Computed values

compound & theory & remark & Schottky barrier height for electrons [eV] & Schottky barrier height for holes [eV] \\
\hline
monolayer PtSe2 on Ru(10-10) & r²SCAN+rVV10 with HSE06 band edges & the sheet didn't stay whole; this method failed a lab check: a barrier's change between two contacts, against spectra & 1.26 & 0.480 \\